Simulation summary

r2SCAN+rVV10 run on free-standing slab model of the anatase (I41/amd) TiO₂ (112) surface containing 3 cation layers, bare (remark: not checked against measurements; these methods wrongly put other TiO2 phases below rutile) finished: relative energy with respect to the bulk rutile phase (P42/mnm) = 689.1 meV per cation, relative energy of the corresponding bulk phase (bulk rutile, P42/mnm, taken as zero) = -4.3 meV per cation